DFT results

cubic ordered NbRhSb₀.₂₅As₀.₇₅ (P4̄3m) / MACE-MPA-0 (machine-learned potential) / polycrystalline longitudinal elastic wave velocity vl: 4.965 km s⁻¹ / aggregate shear-wave velocity VS: 1.898 km s⁻¹ / Debye temperature derived from elastic moduli: 241.4 K
TiNbMoSi (P4mm) / PET-OMat-S (machine-learned potential) / VRH shear modulus G: 65.06 GPa / Young's modulus (Voigt–Reuss–Hill average): 173.2 GPa / C11: 248.1 GPa / C12: 130.8 GPa / C13: 122.3 GPa / C33: 294.6 GPa
orthorhombic AgTaPt₂ (Pmm2) / MS2 (remark: doubtful: it includes the strain energy of another functional's geometry) / ΔEf: -0.31 eV per atom
rhombohedral LiIrBi₂O₆ (R3), under biaxial strain of -3.6% in the (112̄0) plane, other dimensions fixed / r²SCAN (remark: without LO-TO splitting) / highest-frequency Γ mode without LO–TO splitting: 670 cm-1
orthorhombic SrSbO₂Cl (Cmcm) / LDA / harmonic mean of the directional hole effective masses: 2.503 m_e
orthorhombic NaLi₂O₉ (Imm2) / HSEsol / N(E) within ~0.4 eV of EF: 0.195 states/eV per atom
orthorhombic LaCN₂F (Cmcm) / PET-OMAD-S (machine-learned potential) (remark: without LO-TO splitting) / highest-frequency Γ mode without LO–TO splitting: 2030 cm-1
tetragonal AgMg₂GaTe₄ (I4̄2m) / PBEsol (remark: doubtful) / static εr: 10.2